According to the study of doping limits (r2SCAN, against HSE06's band edges), CuPS (Pbcn, #60) has an n-type Fermi-level limit below E_C of 0.47 eV.

According to the study of doping limits (r2SCAN, against HSE06's band edges), Al₄TiO₈ (C2/m, #12) has an n-type Fermi-level limit below E_C of 0.05 eV and an E_pin(p-type) − E_VBM of 2.01 eV.

According to the study of doping limits (r2SCAN+rVV10, against HSE06's band edges), α-Bi₂O₂(SeO₃) (Aem2, #39) has an n-type Fermi-level limit below E_C of 1.51 eV and an E_pin(p-type) − E_VBM of 1.29 eV.

According to the study of doping limits (r2SCAN+rVV10, against HSE06's band edges), AgCuCdGeSe₄ (I4̄, #82) has an n-type Fermi-level limit below E_C of 0.15 eV and an E_pin(p-type) − E_VBM of 0.33 eV.

At the the study of doping limits (r2SCAN, against HSE06's band edges) level, monoclinic GaAlO₃ (C2/m, #12) shows an n-type Fermi-level limit below E_C of 0.25 eV and an E_pin(p-type) − E_VBM of 0.62 eV.

At the the study of doping limits (r2SCAN, against HSE06's band edges) level, GeSi7 (Pmma) shows an n-type Fermi-level limit below E_C of -1.08 eV.

According to the study of doping limits (r2SCAN, against HSE06's band edges), wurtzite aluminium nitride has an n-type Fermi-level limit below E_C of -0.21 eV and an E_pin(p-type) − E_VBM of 0.23 eV.

According to the study of doping limits (r2SCAN+rVV10, against HSE06's band edges), Ga2HfSe2S2 (R3m) has an n-type Fermi-level limit below E_C of -1.39 eV.

According to the study of doping limits (r2SCAN, against HSE06's band edges), Li₂TiBr₂Cl₄ (P4₂/mnm, #136) has an n-type Fermi-level limit below E_C of 0.49 eV.

According to the study of doping limits (r2SCAN+rVV10, against HSE06's band edges), SrZnAs₂ (P2₁/m, #11) has an n-type Fermi-level limit below E_C of 0.32 eV.

At the the study of doping limits (r2SCAN, against HSE06's band edges) level, CuPt-ordered Ga2AsP (R3m) shows an n-type Fermi-level limit below E_C of 0.00 eV and an E_pin(p-type) − E_VBM of -0.78 eV.

At the the study of doping limits (r2SCAN, against HSE06's band edges) level, Ag₂HgSiSe₂S₂ (C2, #5) shows an n-type Fermi-level limit below E_C of 0.41 eV and an E_pin(p-type) − E_VBM of 0.23 eV.

At the the study of doping limits (r2SCAN, against HSE06's band edges) level, LiSiSe₂ (P1̄, #2) shows an n-type Fermi-level limit below E_C of 0.74 eV.

According to the study of doping limits (r2SCAN, against HSE06's band edges), CaIn₂Se₄ (Cccm, #66) has an n-type Fermi-level limit below E_C of 0.53 eV and an E_pin(p-type) − E_VBM of 0.35 eV.

According to the study of doping limits (r2SCAN, against HSE06's band edges), MgAu₂SnO₄ (Pnnm, #58) has an n-type Fermi-level limit below E_C of 1.07 eV and an E_pin(p-type) − E_VBM of -1.25 eV.

At the the study of doping limits (r2SCAN+rVV10, against HSE06's band edges) level, Ga₂SiS₂ (R3m, #160) shows an n-type Fermi-level limit below E_C of -0.15 eV and an E_pin(p-type) − E_VBM of -0.60 eV.